Calculated properties

HISS predicts that a Ge dopant on a Sn site in Sr₃In₂Sn₂ (space group Immm, orthorhombic) (1 in 10) has a density of states within about 0.4 eV of the Fermi level of 0.257 states/eV per atom. LDA predicts that Al substituting for Pt in Sr6RhPt (space group P-31c) (1 in 4) has a density of states within about 0.4 eV of the Fermi level of 0.702 states/eV per atom. rVV10 gives a substitutional Au dopant in aluminium (space group I4/mmm, tetragonal) (1 in 36) a density of states within about 0.4 eV of the Fermi level of 0.388 states/eV per atom. LDA predicts that a neutral S vacancy (next to 1 Al, 1 Cu and 2 Ti) in CuAlTiS4 (space group Imma) (28-atom cell) has a density of states within about 0.4 eV of the Fermi level of 0.381 states/eV per atom. HSE06 predicts that a B dopant on a N site in Ti₄ZnInN₂ (space group P6̄m2, hexagonal) (1 in 8) has a density of states within about 0.4 eV of the Fermi level of 0.309 states/eV per atom. PBEsol gives Nb substituting for W in Co2WSi2 (space group I4/mmm) (1 in 5) (remark: doubtful: the average over energy may be far from the value at the Fermi level itself, and can even change the other way) a density of states within about 0.4 eV of the Fermi level of 0.680 states/eV per atom. HISS gives Si substituting for Ga in Ti6Ga2C (space group Fm-3m) (1 in 8) a density of states within about 0.4 eV of the Fermi level of 0.462 states/eV per atom, a spin polarisation near the Fermi level of -6.35 % and a largest spin moment on one atom of 0.632 μB. LDA gives a neutral Ir antisite on the Al site (next to 3 Ir) in IrAg₂CuAl₄ (space group P3m1, trigonal) (32-atom cell) a density of states within about 0.4 eV of the Fermi level of 0.297 states/eV per atom. LDA predicts that Mn₈InCo₁₅Si₈ (space group F4̄3m, cubic) has a density of states within about 0.4 eV of the Fermi level of 0.598 states/eV per atom, a spin polarisation near the Fermi level of -0.86 % and a largest spin moment on one atom of 2.959 μB. HSE06 gives a Nb dopant on a Sn site (site 1 of 2) in ordered Sn₀.₅Si₁.₅GeC (space group Pm, monoclinic) (1 in 4) a density of states within about 0.4 eV of the Fermi level of 0.143 states/eV per atom. SOGGA11 gives Ir₃RhAl₁₂ (space group Imm2, orthorhombic) a density of states within about 0.4 eV of the Fermi level of 0.215 states/eV per atom and an energy of mixing from IrAl3 and RhAl3 in the P63/mmc structure of 1.856 meV/atom. HSE06 predicts that NbTiS2Se2 (space group C2/m) has a density of states within about 0.4 eV of the Fermi level of 0.364 states/eV per atom. mBEEF predicts that a neutral S antisite on the Se site (site 3 of 7) in Sn₂Pt₃S₃Se₇ (space group P3m1, trigonal) (45-atom cell) has a density of states within about 0.4 eV of the Fermi level of 0.103 states/eV per atom. PBEsol predicts that W substituting for Ti in TiCuAl6 (space group P4/mmm) (1 in 4) has a density of states within about 0.4 eV of the Fermi level of 0.519 states/eV per atom. PBEsol predicts that an Ir dopant on an In site (6-fold site) in Pt₂In₃ (space group P3̄m1, trigonal) (1 in 18) has a density of states within about 0.4 eV of the Fermi level of 0.352 states/eV per atom. r2SCAN+SOC predicts that a Pb dopant on a Bi site in Sr₄GaBi (space group C2/c, monoclinic) (1 in 4) has a density of states within about 0.4 eV of the Fermi level of 0.657 states/eV per atom.